In2AgNiPd in P3m1, No. 156, Pd-site Zn (next to 6 Ag, 2 In and 3 Ni), 1 in 6
functional: r2SCAN meta-GGA
energy of substitution: 0.21 eV

Ni8Pt(100) in I4/mmm, No. 139, 3.7 Å film
functional: HSE06 hybrid DFT
computed bandgap: 0.00 eV